Computed values

Formula, Symmetry, System, Functional, Remark, max. stable charge state q [e]
beta-Ga2O3, C2/m, "Pt on Ga's site, on the 4i site with 6 O neighbours at a mean 2.00 Å", DFT-HSE06, a charge may not be stable; a lower state may be missing; the carriers may be the host's own; a further charge may be stable, 2
cubic BAs, "F-43m, no. 216", tantalum interstitial, r2SCAN with HSE06 band edges, a lower state may be missing; a charge may not be stable, 2